According to r2SCAN+rVV10, trigonal ScGe2SbTe5 (space group P3m1) (uniaxially strained by -1% along [11-20]) has a computed direct band gap of 0.327 eV.
In the lab, unstrained Bi2Se3 (R-3m) shows a band gap of 0.3 eV (298 K). According to HSE06@PBE, rhombohedral Bi2Se3 ((0001) biaxial strain, ε_∥ = +1.6%, ε_⊥ = 0) has a computed direct band gap of 0.542 eV.
At the HSE06@PBE level, tetragonal ordered BaHf0.5Zr0.5O3 (space group P4/mmm) (1.5 GPa) shows a computed direct band gap of 5.406 eV.
When unstrained InN (P63mc) is measured, the band gap is 0.69 eV. At the SCAN level, B1 InN (strained +0.75% in shear between [110] and [001]) shows a computed direct band gap of 1.165 eV.
According to PBE+D3(BJ), cubic K2NaAlF6 (space group Fm-3m) (+2% (111) biaxial strain) has a computed direct band gap of 6.984 eV.
According to PBE, trigonal Ga5AlN6 (space group P3m1) (-3.6% (10-10) biaxial strain) has a computed direct band gap of 2.147 eV.
Experiment gives TiO2 (P42/mnm) a smallest direct gap of 3.2 eV (rutile). At the PBE level, rutile TiO2 (space group P42/mnm) shows a computed direct band gap of 1.882 eV.
At the LAK level, orthorhombic KScTi2O6 (space group Pmm2) (5 GPa) shows a computed direct band gap of 3.843 eV.
According to PBE0@PBE, monoclinic ordered K0.5Li0.5TaO3 (space group C2) ((010) biaxial strain, ε_∥ = +2%, ε_⊥ = 0) has a computed direct band gap of 6.919 eV.
Measurements on MgO (Fm-3m) find a band gap of 7.7 eV (direct, optical). At the HSE06@PBE level, MgO (space group Fm-3m) shows a computed direct band gap of 6.238 eV.
In the lab, In0.4Ga0.6P (alloy, F-43m) shows an optical gap of 1.85 eV (continuous film 3-3.5 nm thick on GaP(111), ion-implanted and annealed, light absorption edge extrapolation). According to PBE, rhombohedral ordered In0.4Ga0.6P (space group R3m) (-2.25% (0001) biaxial strain) has a computed direct band gap of 0.951 eV.
In the lab, As2Se3 (phase not stated) shows a smallest direct gap of 2.2 eV (single crystal, optical absorption and photoconduction). At the LDA level, monoclinic As2Se3 (space group C2/m) shows a computed direct band gap of 0.466 eV.